Computed values

amorphous InGaZnO$_{4}$ generated with a cooling rate of 270 K/ps, O atom (bonded to 1 In, 2 Ga and 1 Zn; 3.86 Å from the defect) at interstitial H (charge -1; as H on metal; nearest metals Zn at 1.7 Å, In at 1.9 Å, Ga at 2.9 Å, In at 3.1 Å and Ga at 3.5 Å) / r²SCAN (remark: such values missed their lab check; a learned potential made the glass; usually not the lowest form at this charge; includes a lasting rearrangement of the glass) / ¹⁷O quadrupole coupling constant (C_Q): 2.91 MHz / EFG tensor asymmetry: 0.68